Simulation summary

Task: estimate the r²SCAN with HSE06 band edges result for a Mg vacancy defect (Vac<sub>Mg</sub>) in Mg<sub>6</sub>SeS<sub>5</sub> (C2/m) (site 8j at 0.24 0.33 0.75).
Answer: transition level above valence band (+2/-1) 0.70 eV, transition level below conduction band (+2/-1) 2.83 eV, transition level above valence band (-1/-2) 0.94 eV and transition level below conduction band (-1/-2) 2.59 eV

Q: What does hybrid DFT (HSE06) give for the complex formed by an interstitial Li atom and Mg at the Hf position (Li<sub>i</sub>–Mg<sub>Hf</sub>) in baddeleyite-type HfO<sub>2</sub> (remark: the host may rearrange around Mg_Hf–Li_i(+1))?
A: The net spin moment (charge +1) is 0 μB.

Task: estimate the r²SCAN with HSE06 band edges result for K at the Ba position (K<sub>Ba</sub>) in Ba<sub>2</sub>InO<sub>3</sub>F (P4/nmm) (site 2c at 0.25 0.25 0.38) (remark: further charges may be stable).
Answer: zero phonon line (electron capture at charge 0) 3.18 eV, relaxation energy (electron capture at charge 0) 0.91 eV, mean phonon energy (electron capture at charge 0) 43 meV, lower bound on the Huang Rhys factor (electron capture at charge 0) 21.2, classical barrier to nonradiative capture (electron capture at charge 0) 1.40 eV and emission peak if radiative (electron capture at charge 0) 2.26 eV

Q: What does r²SCAN with HSE06 band edges give for Sm at the Sr position (Sm<sub>Sr</sub>) in brownmillerite Sr<sub>2</sub>In<sub>2</sub>O<sub>5</sub> (remark: 4f levels left out)?
A: The transition level above valence band (+1/0) is 2.28 eV and the transition level below conduction band (+1/0) is 0.03 eV.